Simulation summary

According to DFT-r2SCAN, Ag3Au3Sn4Sb4 (P-1) has an E_form of 0.0 eV per atom.